First-principles data

According to r2SCAN meta-GGA, Hf-site Nb in cubic Hf2C (Fd-3m) (substituted fraction x = 1/32) has a cell parameter a of 9.231 Å, a mean dopant-site bond length (CN = 3) of 2.196 Å and a relative change in volume per atom of -0.399 %.

According to r2SCAN meta-GGA, N-site O (next to 2 Fe) in orthorhombic Ac2FeN3 (Immm) (substituted fraction x = 1/18) has a cell parameter a of 3.863 Å, a b-axis length of 3.919 Å, a cell parameter along the c axis of 13.02 Å, a mean dopant-site bond length (CN = 2) of 2.104 Å and a relative change in volume per atom of -0.006 %.

At the r2SCAN meta-GGA level, monoclinic GaAl6As6Sb (Cm) shows a cell parameter a of 17.71 Å, a b-axis length of 4.066 Å and a cell parameter along the c axis of 9.952 Å.

According to r2SCAN meta-GGA, Hg-site Au in tetragonal K2HgSiTe4 (I-42m) (substituted fraction x = 1/4) has a cell parameter a of 8.577 Å, a cell parameter along the c axis of 7.281 Å, a mean dopant-site bond length (CN = 4) of 2.793 Å and a relative change in volume per atom of -0.801 %.